| crystal | case | functional | remark | result |
|---|---|---|---|---|
| polar o-phase (Pca21) Hf$_{0.5}$Zr$_{0.5}$O$_{2}$ (001) film with 6 layers of metal ions and vacuum on both sides | polar axis c, Hf and Zr in alternate planes, at +3% biaxial strain, with 1 × (OH⁻ added on the positive face and H⁺ added on the negative face) per 28 Å² cell | HSE06 on r2SCAN+rVV10 geometries | not checked against measurements; sensitive to the arrangement of H; the k-mesh can miss a band edge | ionisation energy (polarization's positive face) 7.60 eV; ionisation energy (polarization's negative face) 6.83 eV; electron affinity (polarization's positive face) 2.64 eV; electron affinity (polarization's negative face) 1.87 eV; calculated band gap (counting any surface states) 4.96 eV |
| polar o-phase (Pca21) ZrO$_{2}$ (100) film with 6 layers of metal ions and vacuum on both sides | polar along c, both faces bare | HSE06 on r2SCAN+rVV10 geometries | this method missed its lab check; the k-mesh can miss a band edge | ionisation energy (from the bulk band edge, mean of both faces) 8.54 eV |
| polar o-phase (Pca21) HfO$_{2}$ (110) film with 8 layers of metal ions and vacuum on both sides | polar axis: c, substitution: 3 O → 2 N, substitutions per face per cell: 1, cell area: 36 Å² | HSE06 on r2SCAN+rVV10 geometries | this method missed its lab check; the k-mesh can miss a band edge | ionisation energy (from the bulk band edge, mean of both faces) 6.75 eV |